Simulation summary

Crystal, Space group, Case, Method, Remark, Result
Hf2Zr3N5, "I4/mmm, #139", -, PBE, doubtful: it includes the strain energy of another functional's geometry, enthalpy of formation -1.72 eV atom⁻¹
Pt2Cu3, "R-3m, #166", ε_biax = -1% in the (11-20) plane, PBEsol, -, density of states within about 0.2 eV of the Fermi energy 0.479 states/eV per atom
Mg3ZnO4, "P4/mmm, #123", -3.6% [001] uniaxial strain, PBE, -, mean lateral strain ε_lat 1.151 %
ZnPb3O4, P4mm, +0.5% uniaxial strain along [100], HSE06@PBE, -, calculated lowest direct bandgap 2.786 eV